{"compound": "Rb2ZnSn", "space_group": "Cmcm", "method": "r2SCAN meta-GGA", "distance to the next valence band [eV]": 0.53}
{"compound": "Ba(OH)2", "space_group": "P21/c", "method": "r2SCAN meta-GGA", "distance to the next valence band [eV]": 0.00}